{"formula": "LiCaAs(100) surface", "sg": "Pnma", "xc": "DFT (r2SCAN)", "E_surf [J/m²]": 0.9}
{"formula": "AgCd2AlO4", "sg": "I-42m", "xc": "DFT (r2SCAN)", "ρ [g/cm3]": 6.14, "energy relative to competing phases [meV atom⁻¹]": 92, "cohesive energy (E_coh) [eV atom⁻¹]": 4.11}
{"formula": "Sb2B3N3Te2Br2", "sg": "P321", "xc": "r²SCAN+rVV10", "incompressibility [GPa]": 47}
{"formula": "Mg4HfPd15", "sg": "P4/mmm", "xc": "DFT (r2SCAN)", "net spin moment [Bohr magnetons per atom]": 0.0}
{"formula": "BaIn2Ge6As2(10-10) surface", "sg": "P63/mmc", "xc": "DFT (r2SCAN)", "work function [eV]": 3.7}
{"formula": "ZnScInSe4", "sg": "C2/c", "xc": "r²SCAN+rVV10", "V/N [Å^3/atom]": 26}
{"formula": "Sc2GaTiO6", "sg": "Pbcm", "xc": "r²SCAN+U", "net spin moment [Bohr magnetons per atom]": 0.0}
{"formula": "Eu3Hf3Sb4", "sg": "C2/m", "xc": "DFT (r2SCAN)", "ρ [g/cm3]": 8.22, "energy relative to competing phases [meV atom⁻¹]": 75, "cohesive energy (E_coh) [eV atom⁻¹]": 4.45, "DOS(E_F) [per eV per atom]": 0.61}